First-principles data

Crystal & Symmetry & Case & Theory & Remark & Result \\
\hline
ordered Mg₀.₇₅Zn₀.₂₅Se & Pmn2₁ & - & r²SCAN+rVV10 & - & average volume per atom 25.1 Å³/atom \\
MnFe & Pmma & (001) surface, slab: large & RPBE & relaxed again to a b axis 7% shorter than its try's & DFT-RPBE adsorption energy E_ads of N -1.13 eV; DFT-RPBE adsorption energy E_ads of O -0.91 eV; RPBE adsorption energy difference E_ads(N) − E_ads(O) -0.217 eV \\
YAuO₂ & P6₃/mmc & - & HSE06 & - & calculated smallest direct band-gap energy Eg,dir 3.65 eV; calculated band gap including spin-orbit coupling 3.35 eV; ρ_calc 8.01 g/cc \\
InSiS₃ & R3̄ & - & DD-r²SCANH with spin-orbit coupling & - & DD-r2SCANH minimum direct gap minus fundamental gap 0.61 eV \\
cubic SrTiO₃ & - & - & r²SCAN for the defects, against the other code's G0W0 band edges & - & Fermi-level limit for hole doping measured upward from the one-shot GW valence band top 1.19 eV \\
AgFe₈Ga₇Te₈O₄₈ & P312 & - & HSE06 & - & ρ_calc 6.16 g/cc; energy above the convex hull of competing phases 100 meV/atom \\
Co2HfGa & Fm-3m & (210) surface & r2SCAN & - & surface energy 2.53 J/m2 \\
Ti11OsB24 & R-3m & (12-32) surface & r2SCAN & - & surface energy 3.01 J/m2 \\